Computed values

1. HfThCl8 in I-4m2: GGA-PBEsol static dielectric constant 12.3
2. Cd4SSeTe2 in R3m: Stillinger-Weber (force field) shear modulus (Hill average) 25.09 GPa, Young's modulus (Hill average) 64.14 GPa, elastic constant C11 81.96 GPa, elastic constant C12 31.10 GPa, elastic constant C13 29.36 GPa, elastic constant C33 90.28 GPa
3. Ni4PdPt3 in I4/mmm: r2SCAN+rVV10 net magnetic moment 0.63 μB/atom
4. AgZn2GaSe4 in I-42m, +2.4% uniaxial strain along [110]: Hartree-Fock lowest optical phonon at the zone centre (negative if imaginary) 55.99 cm⁻¹
5. Cd4SSe2Te in R3m: PET-OMat-S (machine-learned potential) lowest optical phonon at the zone centre (negative if imaginary) 26.08 cm⁻¹
6. Ba4Si3O10 in I4/mmm: GGA-PBEsol (remark: without LO-TO splitting) highest zone-center phonon frequency 707 cm-1
7. ordered Sn0.625Si0.375 in Cm: HSEsol volume 28.2 Å³/atom
8. Li2MgGeSe3S in P1: GGA-PBEsol formation energy -0.93 eV/atom
9. HgZn3S2Se2 in Cmm2: LDA formation energy -0.61 eV/atom
10. Na3TaSe2S2 in Fmm2: HSE06 (remark: doubtful) hole mass (harmonic mean over directions) 1.709 m_e
11. BaZrCu in P4/nmm: r²SCAN resistivity from phonons at 300 K (in the basal plane) 92.85 μΩ cm, resistivity from phonons at 300 K (along c) 204.8 μΩ cm, electron-phonon coupling constant λ 1.103, electrons' mean free path at 300 K 1.574 nm
12. xenotime-type LuAsO4, at 6 GPa: GGA-PBEsol lowest optical phonon at the zone centre (negative if imaginary) 34.78 cm⁻¹, mean electronic relative permittivity 3.751, long-wavelength refractive index (mean over directions) 1.937, birefringence (extraordinary less ordinary index) 0.125